{"compound": "amorphous-phase InGaZnO₄", "system": "O atom (bonded to 2 Ga and 1 Zn at 1.85 to 2.11 Å), pristine, quenched model 3", "method": "r2SCAN", "remark": "such values missed their lab check; a learned potential made the glass", "¹⁷O NMR quadrupolar coupling parameter C_Q [MHz]": 4.94, "quadrupolar asymmetry": 0.55}
{"compound": "h-BN (monolayer, free-standing), defect: W_B", "method": "dielectric-dependent range-separated hybrid r²SCAN", "remark": "the conduction band edge is a weakly bound state; such values missed their lab check", "Ec − ε(2+/1+) [eV]": 7.84, "Ec − ε(1+/0) [eV]": 5.21, "Ec − ε(0/1−) [eV]": 1.43}
{"compound": "perovskite SrTiO3 with 1 Sr vacancy and 1 O vacancy in 8 formula units", "system": "lowest arrangement found, stress-free, space group Cm, pseudocubic axes a ≤ b ≤ c", "method": "PBEsol", "remark": "the same calculation in r2SCAN+rVV10 missed its lab check; functionals disagree on whether it's polar; the cell is polar, so this may be a frozen ferroelectric's response; omits the quantum motion that keeps real SrTiO3 non-polar", "a-axis soft-mode frequency [cm-1]": 188, "frequency of the b-polarised soft phonon [cm-1]": 188, "soft-mode frequency (E ∥ c) [cm-1]": 81, "fraction of the a-axis ionic permittivity due to the soft mode": 0.16, "soft-mode fraction of the ionic dielectric constant along b": 0.16, "fraction of the c-axis ionic permittivity due to the soft mode": 0.87}
{"compound": "non-crystalline In–Ga–Zn oxide with [In]:[Ga]:[Zn] = 1:4:1", "system": "O atom (bonded to 1 In and 2 Ga; 3.85 Å from the defect) at interstitial H (charge -1; as H on metal; nearest metals Ga at 1.6 Å, Zn at 2.5 Å, Ga at 2.7 Å, In at 2.9 Å and In at 3.3 Å)", "method": "r2SCAN", "remark": "such values missed their lab check; a learned potential made the glass; usually not the lowest form at this charge", "¹⁷O NMR quadrupolar coupling parameter C_Q [MHz]": 5.52, "quadrupolar asymmetry": 0.11}
{"compound": "monoclinic HfO₂", "space_group": "#14", "system": "B substitutional on Hf, charge 0, spin 1/2, about C1 symmetry, nucleus: O with 3 Hf at 2.08 to 2.19 Å and 1 O at 2.19 Å, 2.19 Å from the atom with the most spin", "method": "PBEsol on HSE06 geometries", "isotropic part of the ¹⁷O hyperfine tensor [MHz]": -39.6, "b(¹⁷O) in A∥ = a + 2b [MHz]": -48.5, "¹⁷O quadrupolar coupling constant CQ [MHz]": -5.19, "Voronoi spin population of the atom [electrons]": 0.314}
{"compound": "α-cristobalite SiO₂(101) slab terminated by 4.9 single Si–OH groups per nm² of surface", "system": "etch step (*O)3SiF + H2O(g) + H2O(g) → (*O)2SiF(OH) + *OH + H2O(g) (H2O breaking the Si-O back bond, with a second H2O as the proton's relay), 1.63 nm² surface cell", "method": "HSE06-D3(BJ)//r²SCAN+rVV10", "remark": "r2SCAN+rVV10 missed its lab check on barriers; a better way to the gas may need less", "overall energy barrier (largest increase from any state to a subsequent one, including desorption) [eV]": 1.49}
{"compound": "gaseous CuCl(C2H4)", "system": "name: chloro(ethylene)copper", "method": "binary-encounter-Bethe (BEB) theory on Hartree-Fock orbitals with an ωB97M-V threshold", "remark": "not checked against measurements; Hartree-Fock's electronic state may differ from DFT's", "total EI cross section (70 eV) [Å²]": 10.8, "total EI cross section (100 eV) [Å²]": 10.8, "total EI cross section (200 eV) [Å²]": 9.18, "total EI cross section (500 eV) [Å²]": 5.86, "total EI cross section (1000 eV) [Å²]": 3.71}
{"compound": "gaseous MoH6", "system": "name: molybdenum hexahydride", "method": "PBE0-D3(BJ)//ωB97X-D3(BJ)", "remark": "not checked against measurements", "vertical IP [eV]": 10.55, "adiabatic ionisation energy to the rearranged cation [eV]": 7.53, "EA (vertical) [eV]": 0.75, "adiabatic EA [eV]": 1.45, "E(neutral) − E(anion) at the anion's equilibrium geometry [eV]": 2.59}
{"compound": "(431) TB in C11b MoSi₂", "method": "r2SCAN", "minimum Mo–Mo separation [Å]": 3.04, "min. Mo-Si interatomic distance, d_min [Å]": 2.41, "minimum Si–Si separation [Å]": 2.39}
{"compound": "HCl* dissociation into Cl* and H* on N-covered Mo(110) (8.0 N atoms nm⁻²)", "system": "surface cell area 1.12 nm²", "method": "RPBE//rev-vdW-DF2", "remark": "any barrier to entering the layer is left out", "energy of the activated complex relative to the reactant in the gas phase [eV]": 0.91}
{"compound": "fluorine ad-atom on a single freestanding sheet of 2H-phase MoTe₂", "method": "HSE06", "remark": "not checked against measurements", "binding energy of the free neutral atom to the sheet (positive if bound) [eV]": 1.92}
{"compound": "Co at the Σ13 symmetric tilt grain boundary of hcp Ru with boundary plane (314̄0) and tilt axis [0001]", "system": "solute replacing Ru at 0.9 Å from the GB plane, coverage of 1 atom per 0.83 nm²", "method": "r2SCAN", "remark": "this method missed its lab check", "E_seg vs. substitutional solute in bulk Ru (E_seg < 0: segregation favored) [eV]": -0.25}